## a-HfO2 with 6.7 F/nm², reaction Hf(NMe2)3* + F* + Ga(NMe2)3(g) → Hf(NMe2)4* + GaF(NMe2)2(g) at a top Hf atom (originally bonded to 5 F and 1 O), 1.19 nm² cell
ωB97M-V//r2SCAN+rVV10 results
remark: not checked against measurements; a state may be metastable; one patch of a glass that a learned potential made; the surface is metastable, as it has a lower form
ΔE_uptake of the ligand: 1.66 eV